{"compound": "Mg4Pt2GaSi", "space_group": "P-6m2", "system": "(11-20) surface, 10.8 Å film", "method": "v2-sregTM", "work function [eV]": 4.28}